{"formula": "2H-aluminum nitride", "case": "Ga–Hf complex (Ga_Al–Hf_Al), charge 0, spin 1/2, about C1 symmetry, nucleus: Al with 4 N at 1.90 to 1.92 Å, 2.98 Å from the atom with the most spin", "xc": "HSE06", "remark": "the isotropic part lacks core polarization", "smallest-magnitude principal component of A(²⁷Al) [MHz]": -0.28, "intermediate-magnitude principal value of the ²⁷Al hyperfine tensor [MHz]": -0.31, "principal ²⁷Al hyperfine coupling of largest magnitude [MHz]": 23.7}
{"formula": "alpha-Al2O3", "sg": "R-3c", "case": "Ca on Al's site, charge +1, spin 1, about C1 symmetry, nucleus: Al with 6 O at 1.80 to 2.12 Å, 2.12 Å from the atom with the most spin", "xc": "HSE06", "remark": "the isotropic part lacks core polarization", "smallest-magnitude principal component of A(²⁷Al) [MHz]": -12.0, "intermediate-magnitude principal value of the ²⁷Al hyperfine tensor [MHz]": -12.8, "principal ²⁷Al hyperfine coupling of largest magnitude [MHz]": -13.1}